First-principles data

## HgK2Rb2P2 (R-3m), Sb_P, 1/8 substitution
DFT (PBEsol) results
calculated maximum bandgap in the neighbourhood of the Fermi energy: 0.792 eV
calculated HOMO-LUMO energy gap ΔEHL: 0.792 eV

## V2NbZrGe2 (P4mm), Hf_Nb, 1/4 substitution
r2SCAN meta-GGA results
density of electronic states g(E) within roughly 0.4 eV on either side of the Fermi level: 0.458 states/eV per atom

## Ag2Zr (I4/mmm)
WC results
density of electronic states g(E) within roughly 0.2 eV on either side of the Fermi level: 0.565 states/eV per atom
mean magnitude of the group velocity on the Fermi surface: 2.452 10⁵ m/s

## UK2F6 (P-62m), (10-10) slab, film 11.3 angstroms in thickness
PBEsol+U results
magnetic moment per atom: 0.2 Bohr magnetons per atom

## Zr3PbSrO8 (Cm)
AM05 results
remark: doubtful
directionally averaged hole effective mass (harmonic mean): 1.384 m_0

## Zn3HgMg2S6 (Cm), Ga_Zn (site 3 of 3), 1/9 substitution
r2SCAN meta-GGA results
cell length a: 14.65 Å
cell length b: 3.948 Å
lattice parameter c: 9.407 Å
mean dopant-site bond length (CN = 4): 2.401 Å
relative change in volume per atom: 1.211 %

## Pt2Hf (I4/mmm)
mBEEF results
density of electronic states g(E) within roughly 0.2 eV on either side of the Fermi level: 0.563 states/eV per atom
mean magnitude of the group velocity on the Fermi surface: 4.345 10⁵ m/s

## Al2Zn2La (I4/mmm), neutral V_Al, calculated in a cell of 25 atoms
HSE06 hybrid DFT results
density of electronic states g(E) within roughly 0.4 eV on either side of the Fermi level: 0.302 states/eV per atom

## Ag3Cu (P4/mmm), neutral Ag vacancy (site 1 of 4), 32-atom cell
vdW-DF3-opt2 results
density of electronic states g(E) within roughly 0.4 eV on either side of the Fermi level: 0.306 states/eV per atom

## Hf3TaFe4 (P4/mmm)
PBEsol+DMFT results
calculated energy band gap: 0.0 eV

## Nb2Se3 (P3m1), two-dimensional crystal, layer count 1
r2SCAN meta-GGA results
density of electronic states g(E) within roughly 0.2 eV on either side of the Fermi level: 0.452 states/eV per atom

## SnCu2Sr (R-3m), (11-20) slab, film 4.4 angstroms in thickness
HSE06 hybrid DFT results
calculated minimum direct band gap: 0.404 eV

## GaIn2Te3 (C2/m)
MACE-MPA-0 (machine-learned potential) results
formation energy per atom: -0.3 eV atom⁻¹

## TiV5 (Cmmm), (100) surface, 4.3 Å film
MEAM (force field) results
specific surface energy: 2.2 J m-2

## AgCo (P-3m1)
DFT (PBEsol) results
elastic constant C12: 128.8 GPa
elastic constant C13: 95.25 GPa
elastic constant C33: 250.0 GPa
elastic constant C44: 39.50 GPa
maximum site-projected spin moment: 1.787 Bohr magnetons
νH: 0.340

## Sc3GaO (P63/mmc), neutral Ga vacancy, 30-atom cell
vdW-DF3-opt2 results
density of electronic states g(E) within roughly 0.4 eV on either side of the Fermi level: 0.969 states/eV per atom